First-principles data

SnVSe4 [P-3m1], biaxially strained by -3.6% in the (0001) plane / PBE+D3(BJ) / net magnetization: 0.17 μB per atom
ferroelectric lithium niobate, under uniaxial strain of -3% in the [11-20] direction / DFT-PBE (remark: doubtful) / electron effective mass m*: 1.11 m₀
Co2Te2O9 [Fdd2] / PBE+U / ΔH_f: -1.07 eV per atom
manganese dioxide (MnO2) [Pnnm], under uniaxial strain of +3% in the [001] direction / MACE-MPA-0 (machine-learned potential) (remark: doubtful) / E_strain: 7.335 meV atom⁻¹ / uniaxial tensile stress (negative in compression): 8.010 GPa